First-principles data

Q: What does PBEsol on r²SCAN geometries give for Cd solute in TaN (P-62m, hexagonal) (chemical-potential range limited by precipitation of the pure elements or by vacancies forming spontaneously, without other compounds as competing phases) (remark: not checked against measurements; may not be converged with the cell's size; this route is in doubt)?
A: The activation energy for interstitial diffusion at equilibrium under Ta-rich conditions, referenced to the most stable site is 9.65 eV and the activation energy for interstitial diffusion at equilibrium under N-rich conditions, referenced to the most stable site is 12.34 eV.

Q: What does RPBE on r²SCAN geometries give for Ti solute in NbSi2 (P6_222, hexagonal) (chemical-potential range limited by precipitation of the pure elements or by vacancies forming spontaneously, without other compounds as competing phases) (remark: not checked against measurements)?
A: The activation energy for interstitial diffusion at equilibrium under Nb-rich conditions, referenced to the most stable site is 4.27 eV and the activation energy for interstitial diffusion at equilibrium under Si-rich conditions, referenced to the most stable site is 5.85 eV.